Calculated properties

Compound	Space group	Method	Remark	Enthalpy of formation [eV atom⁻¹]
monoclinic ordered In₀.₅Al₀.₅Cl₃	C2	SCAN	doubtful: it includes the strain energy of another functional's geometry	-1.6
rhombohedral K₅CuSbAs	R3m	PBEsol	-	-0.3
Cd4ZnSTe4	R3m	HSE06	doubtful: it includes the strain energy of another functional's geometry	-0.6
rhombohedral Al₅N₂P₃	R3m	PBEsol	-	-0.6
Ta2RuAl	Immm	HSE06	-	-0.4
trigonal CsGaPH	P3m1	r2SCAN	-	-0.5
tetragonal ordered CuIn₀.₂Al₀.₈	P4/mmm	r2SCAN	-	-0.1
Li5H4F	R-3m	vdW-DF2	-	-1.1
BaTiS3	P4mm	r2SCAN+D3(BJ)	-	-2.0
tetragonal ordered Ca₀.₈Sr₀.₂O	I4/m	r2SCAN	-	-3.1
SnMoS4	R3m	rVV10	-	-0.5
TaVC	P31m	r2SCAN	-	-0.6